Computed values

1. the reaction Al(C2H5)I* → AlI* + C2H5* on Al/Cu-terminated η2-CuAl(001) (axes b < c < a): rev-vdW-DF2 (remark: this method missed its lab check) activation energy (E_a) relative to the adsorbed reactant state 0.67 eV
2. germanium-I, Pd_Ge, overall spin moment 1 μB when the defect charge is -1, 0 μB when it is -2: r2SCAN (remark: the spin is unsure; one charge would lose its carrier to a band; such values missed their lab check) relaxation energy in charge state -1, from the equilibrium geometry of charge state -2 0.05 eV, Huang–Rhys factor for lattice relaxation after the charge-state change -2 → -1, evaluated in charge state -1 4.7, effective phonon frequency ħΩ for charge state -1 in the -1/-2 configuration coordinate diagram 10 meV, relaxation energy in charge state -2, from the equilibrium geometry of charge state -1 0.06 eV, Huang–Rhys factor for lattice relaxation after the charge-state change -1 → -2, evaluated in charge state -2 5.0, effective phonon frequency ħΩ for charge state -2 in the -1/-2 configuration coordinate diagram 11 meV
3. amorphous indium gallium oxide with an atomic In:Ga ratio of 1:2, O atom (bonded to 1 In and 2 Ga; 3.09 Å from the defect) at an O vacancy (charge +2; the missing O was bonded to 1 In and 2 Ga; nearest metals Ga at 2.1 Å, In at 2.1 Å, Ga at 2.2 Å, Ga at 2.6 Å and Ga at 3.4 Å): LAK on r²SCAN geometries (remark: such values missed their lab check; a learned potential made the glass) ¹⁷O quadrupolar coupling constant C_Q 4.61 MHz
4. precursor complex in the gas-phase ligand metathesis of Al(C2H5)F2 with Zn(C2H5)2 giving Al(C2H5)2F and Zn(C2H5)F, spin multiplicity 1: PW6B95-D3(BJ)//ωB97X-D3(BJ) (remark: not checked against measurements) enthalpy minus the summed enthalpies of the isolated reactants, all at 298 K -75.2 kJ/mol
5. amorphous In-Zn oxide (In:Zn = 1:2), O atom (bonded to 2 In and 1 Zn; 3.22 Å from the defect) at an O vacancy holding one H (charge -1; as H on metal; the missing O was bonded to 3 In and 1 Zn; nearest metals In at 2.2 Å, In at 2.2 Å, Zn at 2.3 Å, In at 2.3 Å and In at 3.1 Å): r2SCAN (remark: not checked against measurements; a learned potential made the glass; it may ionize in a larger cell; metals trap two of the electrons, and in HSE06 such forms are almost never as stable as charge +1; without the cell's charged background, about 0.2 eV higher per unit of positive charge; with the core hole its sign may differ) O 1s BE shift (initial state only) vs. mean O BE of the defect-free film -0.26 eV, initial-state O 1s core-level binding energy shift relative to the same atom in the defect-free structure 0.08 eV
6. amorphous In-Zn oxide (In:Zn = 5:1), In atom (neighbours O at 2.15, 2.17, 2.19, 2.26 and 2.42 Å; H at 1.86 Å; nearest metal In at 3.28 Å; 1.86 Å from the defect) at interstitial H (charge -1; as H on metal; nearest metals In at 1.9 Å, In at 2.0 Å, Zn at 2.7 Å, In at 2.9 Å and In at 3.5 Å): LAK on r²SCAN geometries (remark: such values missed their lab check, which had only other elements; a learned potential made the glass; usually not the lowest form at this charge; includes a lasting rearrangement of the glass) indium-115 quadrupolar coupling C_Q 235 MHz, asymmetry η_Q of the quadrupole coupling tensor 0.54
7. reaction Hf(CH3O)(MeCp)2(CH3)* + H* → Hf(CH3O)(MeCp)(CH3)* + MeCpH* on Si-terminated HfSi(210) (axes b < c < a), MeCpH: 1-methylcyclopentadiene: harmonic transition-state theory on rev-vdW-DF2 (remark: this method missed its lab check on barriers; the path may rise further; only an estimate, as no saddle converged) log10 of the forward rate constant in s⁻¹ at 200 °C, per site at unit coverages -2.9, log10 of the forward rate constant in s⁻¹ at 300 °C, per site at unit coverages 0.0, log10 of the forward rate constant in s⁻¹ at 400 °C, per site at unit coverages 2.1, log10(k_rev/s⁻¹) at 300 °C, per site at unit coverages -6.1
8. amorphous oxide with a metal composition of In:Ga:Zn = 3:1:2, Zn atom (neighbours O at 1.91, 1.98 and 2.00 Å; H at 1.67 Å; nearest metal Zn at 2.86 Å; 1.67 Å from the defect) at an O vacancy holding one H (charge -1; as H on metal; the missing O was bonded to 1 In and 2 Zn; nearest metals Zn at 1.8 Å, In at 1.9 Å, Zn at 1.9 Å, In at 3.1 Å and Ga at 3.5 Å): HSE06 on r²SCAN geometries (remark: such values missed their lab check; a learned potential made the glass; it may ionize in a larger cell; metals trap two of the electrons, and in HSE06 such forms are almost never as stable as charge +1) ⁶⁷Zn quadrupolar coupling constant C_Q 26.9 MHz, asymmetry η_Q of the quadrupole coupling tensor 0.59
9. amorphous oxide with a metal composition of In:Ga:Zn = 2:1:2, O atom (bonded to 2 In and 1 Zn; 3.34 Å from the defect) at an O vacancy (charge +2; the missing O was bonded to 3 In; nearest metals In at 2.3 Å, In at 2.4 Å, In at 2.5 Å, Zn at 3.2 Å and In at 3.4 Å): LAK on r²SCAN geometries (remark: such values missed their lab check; a learned potential made the glass; includes a lasting rearrangement of the glass) ¹⁷O quadrupolar coupling constant C_Q 4.14 MHz
10. clean AlN(10-10) surface, ordered monolayer of the phosphonic acid C6H2F5O3P (R-PO(OH)2 → RPO3H* + H*, R = pentafluorophenyl, H* on a surface anion), 2.59 molecules/nm², 2 per cell: rev-vdW-DF2 (remark: this kind of calculation missed its lab check; such tilts were far too large; protons moved, so the layer isn't quite the equation's product) mean polar angle of the tail axes w.r.t. the surface normal 38.5 deg
11. amorphous gallium zinc oxide with an atomic Ga:Zn ratio of 1:5, O atom (of a hydroxyl; neighbours Zn at 2.00 Å (which has 4 O), Zn at 2.01 Å (4 O), Zn at 2.04 Å (4 O); H at 0.975 Å; 0.98 Å from the defect) at interstitial H (charge -1; as a hydroxyl; nearest metals Zn at 2.2 Å, Zn at 2.4 Å, Zn at 2.4 Å, Zn at 2.4 Å and Zn at 2.8 Å): r2SCAN (remark: not checked against measurements; a learned potential made the glass; it may ionize in a larger cell; metals trap two of the electrons, and in HSE06 such forms are almost never as stable as charge +1; includes a lasting rearrangement of the glass; without the cell's charged background, about 0.2 eV higher per unit of positive charge; with the core hole its sign may differ) O 1s BE shift (initial state only) vs. mean O BE of the defect-free film 1.20 eV, initial-state O 1s core-level binding energy shift relative to the same atom in the defect-free structure 0.97 eV
12. bare Ir(111) surface, band of the Ir-C stretch of CH2 bonded to C and Ir (one mode per cell) at the reacting site before the step ZnEt* → Zn* + Et* (earlier: ZnEt2 dissociates at its bond to Et), cell area 1.0 nm²: r²SCAN+rVV10 (remark: not checked against measurements; noisy force constants) infrared intensity per cell for polarization perpendicular to the surface 0.2 km/mol
13. diamond cubic silicon (space group #227), Ni_i-Sn_Si pair, charge +1, spin 1/2, about Cs symmetry, nucleus: Si with 4 Si at 2.34 to 2.36 Å, 4.57 Å from the atom with the most spin, mean of 2 alike: PBEsol on HSE06 geometries (remark: sensitive to the k-mesh; the isotropic part lacks core polarization) isotropic HFCC of ²⁹Si -1.90 MHz, ²⁹Si anisotropic hyperfine parameter b (with A∥ = a + 2b) -2.23 MHz
14. reaction Ni(EtCp)2* → Ni(cyclo[C(CHCH3)CHCHCHCH])(EtCp)* + H* on Al/Ni-terminated NiAl(110) precovered with 11.0 H per nm², surface cell area 1.64 nm²: r²SCAN+rVV10//rev-vdW-DF2 (remark: the same calculation in rev-vdW-DF2 missed its lab check on clean surfaces' barriers) activation energy (E_a) relative to the adsorbed reactant state 1.36 eV, saddle-point energy with respect to the gaseous reactant 0.46 eV, TS energy shift, covered minus clean surface, gas-referenced 0.37 eV
15. amorphous In-Ga-Zn oxide (In:Ga:Zn = 1:1:4), O atom (bonded to 1 In and 3 Zn at 1.93 to 2.46 Å), defect-free, quenched sample 5: r2SCAN (remark: such values missed their lab check; a learned potential made the glass) ¹⁷O quadrupolar coupling constant C_Q -1.38 MHz, asymmetry η_Q of the quadrupole coupling tensor 0.42
16. a shorted capacitor of polar (Pca21) ZrO2 (001) between B-ended TiB2(0001) electrodes, 8 cation planes thick, AlB2-type TiB2 strained to fit the film, abrupt single-domain model, polarization counted from cubic fluorite: LDA on r²SCAN+rVV10 geometries (remark: the same calculation in r2SCAN+rVV10 missed its lab check; includes any change in the interface's bonding) Φ_n(P away from electrode) − Φ_n(P toward electrode) -0.62 eV